DFT results

We ran HSE06 on r2SCAN geometries on an O atom (bonded to 3 In and 1 Ga at 1.94 to 2.24 Å) in low-density a-InGaZnO4 (ρ = 4.75 g/cm³) (defect-free, quenched sample 5) (remark: such values missed their lab check; a learned potential made the glass; the sign means little, as η is near 1) and found that its ¹⁷O quadrupolar coupling constant C_Q is 2.46 MHz.